When the (010) surface of Cu2V2O7 (Fdd2) (10.2 Å film) is calculated with HSE06 (remark: not the ground state), the surface formation energy is 0.40 J/m2.

When the (11-20) surface of Pb2CdSnSe4 (R3m) (6.3 Å film) is calculated with r²SCAN, the surface formation energy is 0.41 J/m2.

We ran r²SCAN+D3(BJ) on a sheet of InGa2Te2Se (Cm) (2 layers) and found that its harmonic mean of the directional hole effective masses is 0.482 m0.

When a Mn5FeCo6(0 1 0) slab (Cmmm) (11.9 Å slab) is calculated with r²SCAN+rVV10, the work function Φ is 4.49 eV.

When a neutral aluminum-site vacancy in La5GaAl2 (I4/mcm) (vs. pure elements, 32 atoms/cell) is calculated with r²SCAN, the E_f is 1.59 eV.

When a substitutional lead impurity at the aluminum site (next to 4 As) in GaAl3PAs3 (Amm2) (1 out of 18) is calculated with HSE06 (remark: doubtful: it includes the strain energy of another functional's geometry), the substitution energy E_sub is 2.79 eV.

When Sn5S2Se8 (C2/m) is calculated with MACE-MPA-0+D3(BJ) (machine-learned potential), the average volume per atom is 25.0 A^3/atom.

We ran HSE03 on LiSnAs (R-3m) and found that its calculated band-gap energy is 0.00 eV.

We ran PBEsol on MnRh6Al5 (Cmmm) and found that its bulk modulus B0 is 211 GPa.

When Ni substituting for Cu in SrAuCuSi2 (I-4m2) (1 in 5) is calculated with r²SCAN, the DOS near EF (about ±0.4 eV) is 0.351 states/eV per atom.

When a substitutional germanium impurity at the gallium site (site 1 of 6) in InGa6P3As4 (R3m) (1 out of 18) is calculated with r²SCAN, the calculated energy separation between the highest filled and lowest empty states is 0.000 eV.

We ran PBEsol on a substitutional tin impurity at the germanium site in ZnGePAs (I212121) (1 out of 8) and found that its substitution energy E_sub is 0.12 eV.